DFT results

compound	space group	case	method	result
B2 ScZn	-	aluminum on the zinc site, 1 of 16 replaced	DFT-PBEsol	density of states within about 0.4 eV of the Fermi level 0.838 states/eV per atom
YLuO3	R-3, No. 148	titanium on the yttrium site, 1 of 6 replaced	PBEsol+U	net spin moment of the cell 1 μB; largest spin moment on one atom 0.887 μB
Y5NiAu4	P4/mmm, No. 123	(101)-oriented surface, 13.8 Å thick film	AM05	density of states within about 0.2 eV of the Fermi level 0.674 states/eV per atom
Ru4IrNi2	P3m1, No. 156	-	DFT-HSE06	energy of formation 0.15 eV per atom